DFT results

With r2SCAN on r2SCAN+rVV10 geometries, we obtain for one CH4 molecule in SiO2 (amorphous) (bottleneck of one cell, ring = 8 Si + 8 O, d(bottleneck center–nearest atom) = 2.02 Å in the unperturbed host, guest–host d_min = 2.14 Å for H···O) (remark: not checked against measurements; a learned potential made the glass) a permeation energy barrier ΔE_perm (top of the easiest pathway through the glass, with the free gas as zero) of 1.71 eV and a migration barrier from the lowest-energy site to the highest saddle point on the most favorable path through the glass of 1.79 eV.
With r2SCAN+rVV10, we obtain for one HCl molecule in porous low-k organosilicate glass (SiCOH) with two methyl groups per three Si atoms (simulated as Si27C18O45H54) (at the migration bottleneck of one glass model, centred 2.63 Å from the nearest atom before gas insertion, tightest contact 2.56 Å from guest H to host O) (remark: not checked against measurements; the glass is a bond-switching model; a lower path may be missing) a permeation energy barrier ΔE_perm (top of the easiest pathway through the glass, with the free gas as zero) of -0.21 eV, a migration barrier from the lowest-energy site to the highest saddle point on the most favorable path through the glass of 0.18 eV and a ZPE correction to the permeation barrier of 0.03 eV.